Calculated properties

ωB97M-V//ωB97X-D3(BJ) run on the gas-phase dissociative ionization e⁻ + ReI5 → ReI4⁺ + I + 2 e⁻ (remark: not checked against measurements) finished: thermochemical threshold at 0 K = 8.83 eV
PBE0-D3(BJ)//ωB97X-D3(BJ) run on gas-phase ion-pair process e⁻ + Bi(NH2)3 → Bi(NH2)2⁺ + NH2⁻ + e⁻ (remark: not checked against measurements) finished: thermochemical threshold at 0 K = 8.46 eV